Computed values

Compound & Space group & Method & Remark & Effective mass of electrons [m₀] \\
\hline
Ag2HgSiSeTe3 & Cm & LDA & doubtful: the gap is so narrow that the bands may be inverted & 0.07 \\
K2Na2SnO4 & C2/m & TASK & - & 0.50 \\
Cu2ZnHfS4 & I-42m & HSE06 & - & 0.63 \\
Cs5CuSbAs & R3m & EV93 & - & 0.50 \\
LuMoN3 & Ama2 & r2SCAN & - & 1.04 \\
ScAlPAs & P3m1 & LDA & - & 0.70 \\
Al3GaSiO8 & Cm & PBEsol & - & 0.37 \\
Cd6SeTe5 & R3 & HSE06 & - & 0.10 \\